First-principles data

* VCoAl (Cmcm): r2SCAN CIELAB lightness L* 78, a* 2, colour coordinate b* 3, metric chroma C*_ab 4